| compound | system | method | remark | result |
|---|---|---|---|---|
| model SiOCH: methylated a-SiO2, 2.8 Si-CH3 nm⁻², 1.4 OH nm⁻² | reaction O-H* + SiH3Me → O-SiH2Me* + H2 (SiH3Me = methylsilane), cell footprint 1.45 nm² | HSE06-D3(BJ)//r2SCAN+rVV10 | not checked against measurements; one patch of a glass that a learned potential made; the slab may have a lower form | ΔEr for forming the adsorbed products from the non-interacting reactants -1.22 eV; energy of the separated products relative to the separated reactants -1.15 eV; desorption energy E_des of the gas-phase product 0.07 eV |
| SiH4* → SiH3* + H* on Mo(110) precovered with 8.9 Cl/nm² | 1.12 nm² of surface per periodic cell | RPBE//rev-vdW-DF2 | not checked against measurements; an adsorbed state may be short-lived; it may split as it lands; the layer rearranges into a higher form than its reference, and a lower one may exist | ΔE_rxn (species adsorbed separately) 1.11 eV |
| Cl-terminated Si(100)-(2×1), one Cl per dimer atom | etch step (*Ge)2SiCl2 + Cl(g) → (*Ge)SiCl3 + *Ge• (Cl• breaking the Si-Ge back bond, from the Si side; once the site has reacted with 1 Cl2; Ge in place of two of the site's Si neighbours), simulation cell with a 1.18 nm² cross-section parallel to the surface | HSE06-D3(BJ)//r2SCAN+rVV10 with a ωB97M-V cluster correction | not checked against measurements; includes the strain of a crowded layer; the path was followed in a higher electronic state; without the halogen atom's spin-orbit coupling | reaction energy with the separated reactants as the zero of energy -2.75 eV |
| the reaction CH2CCHC* → CH2CCC* + H* on Sc/Si-terminated ScSi(010) (axes c < a < b) | - | optB88-vdW//rev-vdW-DF2 | not checked against measurements | ΔE_rxn (species adsorbed separately) 0.20 eV |
| elementary step Ti(HI)NI* → TiNI* + HI* on TiN(100) with mixed N/Ti termination | - | RPBE//rev-vdW-DF2 | this method puts whole depositions too far uphill | ΔE_rxn (species adsorbed separately) 0.36 eV |
| CoAl(110), Al/Co-terminated: C2H2* → 2 CH* | - | rev-vdW-DF2 | not checked against measurements | ΔE_rxn (species adsorbed separately) 0.31 eV |
| the reaction CH3CH2CHC* → CH3CHCHC* + H* on Ni/Si-terminated NiSi(111) | - | rev-vdW-DF2 | not checked against measurements | ΔE_rxn (species adsorbed separately) 0.05 eV |
| (110)-oriented IrO2 with a clean surface | etch step *Ir + *OH + HCl(g) → *Ir-Cl + H2O(g) (HCl turning OH into H2O; once the site has reacted with 1 HCl), simulation cell with a 1.20 nm² cross-section parallel to the surface | rev-vdW-DF2//r2SCAN+rVV10 | not checked against measurements; its electronic state is in doubt | net reaction energy including product desorption, relative to the separated reactants 0.70 eV |
| the reaction COOH* → CO2* + H* on Ir(111) | - | rev-vdW-DF2 | not checked against measurements | ΔE_rxn (species adsorbed separately) 0.29 eV |
| BCl3* → BCl2* + Cl* on Ru(0001) | - | r2SCAN+rVV10//rev-vdW-DF2 | not checked against measurements | ΔE_rxn (species adsorbed separately) -1.03 eV |
| CH2CHCHCHO* → CH2CHCHCO* + H* on Rh(211) | - | rev-vdW-DF2 | not checked against measurements | ΔE_rxn (species adsorbed separately) 0.14 eV |
| monoclinic ZrO2(-111) with a bridging hydroxyl coverage of 4.5 OH/nm² | reaction O-H* + O-Zr(NEtMe)3* → (O)2Zr(NEtMe)2* + HNEtMe (later ligand exchange; following O-H* + Zr(NEtMe)4 → O-Zr(NEtMe)3* + HNEtMe; the grafted Zr is bonded to two O of the surface), cell cross-section 1.33 nm² parallel to the surface | HSE06-D3(BJ)//r2SCAN+rVV10 | not checked against measurements; other bonds change too | ΔE_rxn (separated products) 1.47 eV; desorption energy E_des (gaseous product) 0.80 eV |
| borophosphosilicate glass (Si28B6P4O75, B:P:Si = 3:2:14) | reaction Si-O + H2 → Si-H + H-O of one molecule with one Si-O bond, scission of a representative 1.62 Å bond, with 4 O around the attacked silicon and 2 Si subtending 136° at the leaving oxygen | PBE0-D3(BJ) on r2SCAN+rVV10 geometries | the same calculation in r2SCAN+rVV10 missed its lab check on reaction energies; the glass is a bond-switching model | net reaction energy E_rxn (reference: molecule in vacuum and empty glass matrix, negative values favorable) 1.19 eV |
| the reaction SiCl3CH3* → CH3* + SiCl3* on Si-terminated NiSi2(111) | - | r2SCAN+rVV10//rev-vdW-DF2 | not checked against measurements | ΔE_rxn (species adsorbed separately) -0.94 eV |
| the reaction CH3OH* → CH2OH* + H* on Mo/N-terminated β-Mo2N(001) | - | RPBE//rev-vdW-DF2 | not checked against measurements; the program warned about an electronic state | ΔE_rxn (species adsorbed separately) 0.09 eV |
| surface dissociation step CHNH2* + * → CNH2* + H* on Hf/N-terminated HfN(100) | - | rev-vdW-DF2 | not checked against measurements; the program warned about an electronic state | ΔE_rxn (species adsorbed separately) 0.41 eV |
| cleavage of hydrogen from surface-bound SiHF3, with SiF3 and H both staying adsorbed, on tetragonal MoSi2(112) terminated by silicon | - | r2SCAN+rVV10//rev-vdW-DF2 | not checked against measurements | ΔE_rxn (species adsorbed separately) -1.14 eV |
| CH3CH(CH3)CH(CH3)CH3* → CH3CH(CH3)C(CH3)CH3* + H* step on ruthenium/silicon-terminated CsCl-type RuSi(110) | - | RPBE//rev-vdW-DF2 | not checked against measurements | ΔE_rxn (species adsorbed separately) 1.15 eV |
| the reaction CH2C* → CH2* + C* on Co(0001) | - | rev-vdW-DF2 | not checked against measurements | ΔE_rxn (species adsorbed separately) 0.66 eV |
| clean tungsten (110) surface | reaction Mo(cht)(CO)3 → Mo(cht)(CO)3* (between the inhibitors; Mo(cht)(CO)3 = tricarbonyl(cycloheptatriene)molybdenum) at a full inhibitor layer of 3-hexyne (bound by hexyne → C6H9* + ½ H2; 3.4 per nm²), less one molecule per cell,, cell footprint 1.48 nm² | optB88-vdW//r2SCAN+rVV10 | not checked against measurements | ΔEr for forming the adsorbed products from the non-interacting reactants -2.86 eV |
| surface dissociation step IrH(PF3)2* + * → Ir(PF3)2* + H* on Al/Ir-terminated IrAl(110) | - | rev-vdW-DF2 | this method puts whole depositions too far uphill | ΔE_rxn (species adsorbed separately) -0.32 eV |
| CH3CHCHC(ads) → CH2CHCHC(ads) + H(ads) on Si-terminated Mo3Si(110) | - | optB88-vdW//rev-vdW-DF2 | not checked against measurements | ΔE_rxn (species adsorbed separately) 0.56 eV |
| CH3N(CH3)CH2CH2NCH3(ads) → CH3N(CH3)CH2CHNCH3(ads) + H(ads) on Si-terminated CoSi2(111) | - | RPBE//rev-vdW-DF2 | not checked against measurements | ΔE_rxn (species adsorbed separately) 0.19 eV |
| splitting of chemisorbed or physisorbed CHCHCHCC into CHCHCH* + C2* on aluminum-terminated θ-CuAl2(001) | - | RPBE//rev-vdW-DF2 | not checked against measurements | ΔE_rxn (species adsorbed separately) 0.16 eV |
| a-Al2O3 slab with 7.2 surface OH per nm² | reaction OctPO3H2 → C8H18O3P* + H* (by O-H scission; OctPO3H2 = octylphosphonic acid), cell footprint 2.22 nm² | HSE06-D3(BJ)//r2SCAN+rVV10 | not checked against measurements; one patch of a glass that a learned potential made; other bonds change too; the slab has a lower form | energy of the adsorbed products relative to the separated reactants, with surface annealing -2.81 eV |
| Al(N(CH3)2)F* dissociation to AlF* + N(CH3)2* on γ-TiAl(110) (Al-terminated) | - | r2SCAN+rVV10//rev-vdW-DF2 | this method puts whole depositions too far uphill; the slab's lower magnetic state isn't used | ΔE_rxn (species adsorbed separately) 0.48 eV |
| AlN(0001), with OH on three in four of the top Al atoms and H2O on the rest | etch step *Al + *OH + HF(g) + H2O(g) → *Al-F + H2O(g) + H2O(g) (HF turning OH into H2O, with H2O as the proton's relay), 1.00 nm² cell | HSE06-D3(BJ)//r2SCAN+rVV10 | not checked against measurements; other bonds change too; the polar slab has an unscreened field; the surface is metastable, as it has a lower form | energy of the separated products relative to the separated reactants -0.37 eV; relative energy of the adsorbed product state (separated reactants = 0) -1.57 eV; desorption energy E_des of both gas-phase products 1.20 eV |
| bare (001) face of TiSi2 in the C54 structure (Strukturbericht notation) | reaction Hf(NMe2)4 → C8H23HfN4* + H* (by C-H scission; Hf(NMe2)4 = tetrakis(dimethylamido)hafnium) at a full inhibitor layer of butylphosphonic acid (bound by BuPO3H2 → PC4H10O3* + H*; 3.8 per nm²), cell footprint 1.57 nm² | optB88-vdW//r2SCAN+rVV10 | not checked against measurements; the slab has a lower form | ΔEr for forming the adsorbed products from the non-interacting reactants 0.02 eV |
| reaction Ta(HN(CH3)2)(N(CH3)2)(NH2)* → Ta(N(CH3)2)(NH2)* + HN(CH3)2* on N-terminated ε-TaN(10-11) | - | rev-vdW-DF2 | this method puts whole depositions too far uphill | ΔE_rxn (species adsorbed separately) -0.59 eV |
| clean copper (111) surface | reaction [C2H3O2]* + HfI4 → I* + [C2H3O2]HfI3* at a full inhibitor layer of acetic acid (bound by AcOH → C2H3O2* + ½ H2; 6.7 per nm²), less one molecule per cell,, cell footprint 1.48 nm² | rev-vdW-DF2//r2SCAN+rVV10 | not checked against measurements | ΔEr for forming the adsorbed products from the non-interacting reactants -2.36 eV |
| surface reaction SiHCH2CHCH2* → SiCH2CHCH2* + H* on the Si-terminated PtSi(011) surface (axes b < a < c) | - | rev-vdW-DF2 | not checked against measurements | ΔE_rxn (species adsorbed separately) -0.26 eV |
| Cu2O(100) with 5.6×10¹⁴ cm⁻² bridging OH (copper native oxide model) | reaction [C2H5O]* + Hf(NMe2)4 → NMe2* + [C2H5O]Hf(NMe2)3 (Hf(NMe2)4 = tetrakis(dimethylamido)hafnium) at a full inhibitor layer of ethanol (bound by EtOH + OH* → C2H5O* + H2O; 5.6 per nm²), less one molecule per cell,, cell footprint 1.43 nm² | optB88-vdW//r2SCAN+rVV10 | not checked against measurements; other bonds change too | energy of the separated products relative to the separated reactants 0.64 eV |